First-principles data

Q: What does DFT-PBEsol give for Sr2AuC (Cmcm)?
A: The E_form is 0.23 eV per atom.

Task: estimate the DFT-PBE result for Y2ScInN4 (I4/mmm).
Answer: E_form -1.18 eV per atom

Task: estimate the DFT-PBEsol result for platinum monobismuthide (Pm-3m).
Answer: E_form -0.03 eV per atom

Task: estimate the DFT-PBEsol result for HfV3N4 (R-3m).
Answer: E_form -1.34 eV per atom